With r2SCAN, we obtain for a periodically ordered alloy containing 1 Si_Ge per 16 Ge lattice sites in Ge (germanium) (space group Fd-3m) (charge-neutral Ge15Si cell with R3m symmetry, under [111] uniaxial tensile stress, remaining stresses zero) an E_strain at tensile strain ε = 1% of 1.1 meV atom⁻¹, an E_strain at tensile strain ε = 2.5% of 6.8 meV atom⁻¹, an E_strain at tensile strain ε = 5% of 26.0 meV atom⁻¹, an E_strain at tensile strain ε = 7.5% of 55.4 meV atom⁻¹, an E_strain at tensile strain ε = 10% of 93.1 meV atom⁻¹ and an E_strain at tensile strain ε = 12.5% of 137.7 meV atom⁻¹.

Calculations on Al3Sc (scandium trialuminide) (space group Pm-3m) (Cu3Au-type (L1_2) structure, isotropic hydrostatic tension) with r2SCAN yield a deformation energy at mean linear strain εm = 0.8% of 2.8 meV atom⁻¹, a deformation energy at mean linear strain εm = 2% of 17.0 meV atom⁻¹, a deformation energy at mean linear strain εm = 4% of 64.1 meV atom⁻¹, a deformation energy at mean linear strain εm = 6% of 135.7 meV atom⁻¹, a deformation energy at mean linear strain εm = 8% of 227.0 meV atom⁻¹ and a deformation energy at mean linear strain εm = 10% of 333.5 meV atom⁻¹.

With r2SCAN, we obtain for NiSi (space group Pnma) (MnP-type structure, axes b < a < c, in uniaxial strain normal to (010), lateral lattice held) (remark: past the first instability in r2SCAN) an E_strain at tensile strain ε = 37.5% of 738.2 meV atom⁻¹.

Calculations on an ordered alloy with Ru on 1 of 16 Cu sites in Cu (space group Fm-3m) (neutral Cu15Ru cell of symmetry Im-3m, in tension along [110], other stresses relaxed) with r2SCAN (remark: run without spin, though a magnetic state lies lower at the highest stress) yield an E_strain at tensile strain ε = 10% of 27.0 meV atom⁻¹.

With r2SCAN, we obtain for an ordered alloy with Ru on 1 of 16 W sites in W (space group Im-3m) (neutral W15Ru cell of symmetry Pm-3m, in tension along [100], other stresses relaxed) an E_strain at tensile strain ε = 13.4% of 239.0 meV atom⁻¹, an E_strain at tensile strain ε = 15% of 278.6 meV atom⁻¹ and an E_strain at tensile strain ε = 17.5% of 338.1 meV atom⁻¹.

Calculations on SiO2 (silicon(IV) oxide) (space group P42/mnm) (rutile-type structure, uniaxial tension along [001], other stresses relaxed) with r2SCAN (remark: past the first instability in r2SCAN) yield an E_strain at tensile strain ε = 32.5% of 741.5 meV atom⁻¹.

With r2SCAN, we obtain for a periodically ordered alloy containing 1 Sc_Ru per 16 Ru lattice sites in Ru (elemental ruthenium) (space group P63/mmc) (charge-neutral Ru15Sc cell with P-6m2 symmetry, under [0001] uniaxial tensile stress, remaining stresses zero) (remark: run without spin, though a magnetic state lies lower at the highest stress) an E_strain at tensile strain ε = 1% of 2.0 meV atom⁻¹, an E_strain at tensile strain ε = 2.5% of 12.1 meV atom⁻¹, an E_strain at tensile strain ε = 5% of 45.3 meV atom⁻¹, an E_strain at tensile strain ε = 7.5% of 94.9 meV atom⁻¹, an E_strain at tensile strain ε = 10% of 154.9 meV atom⁻¹ and an E_strain at tensile strain ε = 12.5% of 218.4 meV atom⁻¹.

With r2SCAN, we obtain for InAs (indium monoarsenide) (space group F-43m) (strained along the (111) plane normal, no lateral cell relaxation) an E_strain at tensile strain ε = 18% of 219.6 meV atom⁻¹.

With r2SCAN, we obtain for Pt2Si (space group I4/mmm) (in tension along [100], other stresses relaxed) an E_strain at tensile strain ε = 1% of 0.7 meV atom⁻¹, an E_strain at tensile strain ε = 2.5% of 4.6 meV atom⁻¹, an E_strain at tensile strain ε = 5% of 18.2 meV atom⁻¹, an E_strain at tensile strain ε = 7.5% of 40.3 meV atom⁻¹, an E_strain at tensile strain ε = 8.8% of 54.4 meV atom⁻¹ and an E_strain at tensile strain ε = 9.4% of 62.2 meV atom⁻¹.

With r2SCAN, we obtain for Ag (space group Fm-3m) (in shear on (111) along [1-10], other stresses relaxed) a deformation energy (1.4% strain in shear) of 0.2 meV atom⁻¹, a deformation energy (3.5% strain in shear) of 1.2 meV atom⁻¹, a deformation energy (7% strain in shear) of 4.7 meV atom⁻¹, a deformation energy (10.5% strain in shear) of 9.8 meV atom⁻¹, a deformation energy (12.2% strain in shear) of 12.7 meV atom⁻¹ and a deformation energy (14% strain in shear) of 15.6 meV atom⁻¹.

Calculations on NiAl3 (nickel trialuminide) (space group Pnma) (Fe3C type, c < a < b setting, sheared along [001] on (010) with all other stresses zero) with r2SCAN yield a deformation energy (17.5% strain in shear) of 97.2 meV atom⁻¹ and a deformation energy (21% strain in shear) of 125.6 meV atom⁻¹.

With r2SCAN, we obtain for MoP (molybdenum monophosphide) (space group P-6m2) (WC structure, sheared on the (0001) plane in the [2-1-10] direction, all other stresses zero) a deformation energy (21% strain in shear) of 294.2 meV atom⁻¹.

Calculations on ZnS (zinc monosulfide) (space group P63mc) (wurtzite-type, stretched along [0001] with transverse and shear stresses relaxed to zero) with r2SCAN yield an E_strain at tensile strain ε = 13.3% of 122.9 meV atom⁻¹ and an E_strain at tensile strain ε = 15% of 148.8 meV atom⁻¹.

With r2SCAN, we obtain for a periodically ordered alloy containing 1 C_Al per 8 Al lattice sites in AlN (aluminium nitride) (space group P63mc) (wurtzite-derived Al7CN8 supercell, neutral, Cm, under [0001] uniaxial tension, remaining stresses fully relaxed) (remark: the cell distorts with no load, and only one orientation of that was followed) an E_strain at tensile strain ε = 1% of 1.0 meV atom⁻¹, an E_strain at tensile strain ε = 2.5% of 6.2 meV atom⁻¹, an E_strain at tensile strain ε = 5% of 25.1 meV atom⁻¹, an E_strain at tensile strain ε = 7.5% of 56.2 meV atom⁻¹, an E_strain at tensile strain ε = 10% of 97.9 meV atom⁻¹ and an E_strain at tensile strain ε = 12.5% of 146.2 meV atom⁻¹.